Computed values

formula & system & method & mean bond length from Ru to oxo [Å] & mean bond length from Ru to hydroxide [Å] & mean number of hydrogen bonds donated to the outer waters & mean number of hydrogen bonds accepted from the outer waters \\
\hline
[RuO$_3$(OH)$_2$]²⁻ in aqueous solution & trigonal bipyramidal, triplet & B3LYP-D4/C-PCM with 12 explicit outer waters & 1.752 & 2.042 & 1 & 9 \\